DFT results

At the transition-state theory on rev-vdW-DF2//r²SCAN+rVV10 level, the reaction O-H* + TaCl5 → O-TaCl4* + HCl at a full inhibitor layer of (dimethylamino)trimethylsilane (bound by SiMe3(NMe2) + H* → SiC3H9* + C2H7N; 0.7 per nm²) on methylated amorphous SiO2 with 2.8 Si-CH3/nm² and 1.4 OH/nm² (model of SiOCH) (cell footprint 1.45 nm², gas pressure set to 10 Pa) (remark: not checked against measurements; one patch of a glass that a learned potential made; the slab may have a lower form; with estimated vibrations) shows a log10 k_fwd (k_fwd in s⁻¹, adsorbed reactant) at 400 °C of -1.5.